Simulation summary

## Ir2Ru [Immm, no. 71]
HSE06 results
density of states within about 0.4 eV of the Fermi level: 0.699 states/eV per atom

## TiSnSe4 [C2/m], sheet, 1 layer
LDA results
remark: doubtful: it includes the strain energy of another functional's geometry
formation energy: -0.6 eV per atom

## Sn2Pd4MgSr [R-3m, no. 166], (11-20) slab, d_slab = 6.8 Å
HSE06 results
remark: doubtful: it includes the strain energy of another functional's geometry
surface energy: 0.9 J/m²

## Ni5Pd [P-6m2, no. 187], (11-20) slab, d_slab = 7.6 Å
HISS results
remark: doubtful: it includes the strain energy of another functional's geometry
surface energy: 0.8 J/m²